Computed values

crystal	symmetry	system	functional	remark	E_f [eV]
rhombohedral NiIr3B3	R-3, No. 148	neutral Ni-site vacancy (V_Ni), 28-atom simulation cell, with respect to the elemental phases	DFT (r2SCAN)	-	1.6
triclinic trisilver arsenate (Ag3AsO4)	P-1, No. 2	neutral O-site vacancy (V_O) (site 3 of 4), 32-atom simulation cell, with respect to the elemental phases	DFT-LDA	doubtful: it includes the strain energy of another functional's geometry	1.9
tetragonal Al4Ga2PdLa	P4/mmm, No. 123	neutral Ga-on-Al antisite defect (Ga_Al), 32-atom simulation cell, with respect to the elemental phases	DFT (r2SCAN)	doubtful	0.2
rhombohedral Ga2Zn2Pt2Mg	R-3m, No. 166	neutral H interstitial defect (H_i), 28-atom simulation cell, with respect to the elemental phases	hybrid DFT (HSE06)	doubtful: it includes the strain energy of another functional's geometry	0.8
La6As3TeSe2	P-1	neutral As vacancy (site 2 of 2), 36-atom cell, from the pure elements	r2SCAN+SOC	doubtful: it includes the strain energy of another functional's geometry	4.6
orthorhombic Zr2HfN	Immm, No. 71	neutral N-site vacancy (V_N), 36-atom simulation cell, with respect to the elemental phases	DFT (r2SCAN)	-	4.6
tetragonal NiLaCa2Sr	P4/mmm, No. 123	neutral Ca-site vacancy (V_Ca), 30-atom simulation cell, with respect to the elemental phases	DFT (PBEsol)	-	1.2
Mo2NiAl5	P4/mmm	neutral Ni-on-Al antisite (next to 8 Al and 4 Mo), 32-atom cell, from the pure elements	DFT-LDA	doubtful: it includes the strain energy of another functional's geometry	1.0
LaPdIn	P31m	neutral Pd vacancy (next to 6 In and 3 La), 27-atom cell, from the pure elements	hybrid DFT (HSE06)	doubtful: it includes the strain energy of another functional's geometry	2.1
triclinic Ga7P3As2Sb2	P1, No. 1	neutral Sb-site vacancy (V_Sb) (site 1 of 2), 28-atom simulation cell, with respect to the elemental phases	hybrid DFT (HSE06)	doubtful: it includes the strain energy of another functional's geometry	3.2
trigonal V2CS2	P-3m1, No. 164	neutral C-site vacancy (v_C), 35-atom simulation cell, with respect to the elemental phases	TM	doubtful: it includes the strain energy of another functional's geometry	1.7
monoclinic Pb4SSeTe2	P2/m, No. 10	neutral S-on-Te antisite defect (S_Te) (site 2 of 2), 32-atom simulation cell, with respect to the elemental phases	PET-OMat-S (machine-learned potential)	-	-0.1
rhombohedral Al2B4N5As	R3, No. 146	neutral N-site vacancy (V_N) (site 2 of 3), 48-atom simulation cell, with respect to the elemental phases	TM	doubtful: it includes the strain energy of another functional's geometry	4.7
Sc2Pd3Al	P-3m1	neutral Pd vacancy (next to 1 Al, 6 Pd and 7 Sc), 48-atom cell, from the pure elements	DFT (PBEsol)	-	2.0
tetragonal GaZn2Pd4Mg	P4/mmm, No. 123	neutral Zn-site vacancy (V_Zn) (next to 4 Ga and 8 Pd), 32-atom simulation cell, with respect to the elemental phases	DFT (r2SCAN)	-	1.0
tetragonal AlCo2Ge	P4/mmm, No. 123	neutral Ge-site vacancy (V_Ge), 32-atom simulation cell, with respect to the elemental phases	DFT-LDA	doubtful: it includes the strain energy of another functional's geometry	1.7